With HSE06 on r2SCAN geometries, we obtain for an O atom (bonded to 2 In, 1 Ga and 1 Zn; 3.14 Å from the defect) at interstitial H (charge -1; as a hydroxyl; nearest metals Ga at 2.5 Å, Ga at 2.6 Å, Zn at 2.6 Å, Ga at 2.8 Å and Zn at 2.9 Å) in a-InGaZnO4 (cooling rate 270 K/ps) (remark: such values missed their lab check; a learned potential made the glass; it may ionize in a larger cell; metals trap two of the electrons, and in HSE06 such forms are almost never as stable as charge +1) a C_Q (e²qQ/h) of ¹⁷O of -2.90 MHz.